DFT results

formula & case & theory & remark & core-level Ge 3d5/2 binding energy (from the vacuum level of the adsorbate-free surface, calibrated to one measured line) [eV] & core-level Ge 3d5/2 binding-energy shift (relative to the substrate's own line) [eV] \\
\hline
p(2×2) asymmetric-dimer reconstruction of clean Ge(100) & surface Ge atom (bonded to 3 Ge, and to O of the adsorbate; 0.7 Å below the adsorbate-free surface's top heavy atom) beside intact adsorbed EtOH, at a coverage of 0.78/nm² & PBEsol ΔSCF on r2SCAN+rVV10 geometries & a 3p hole stands in for the 3d one & 34.27 & 0.45 \\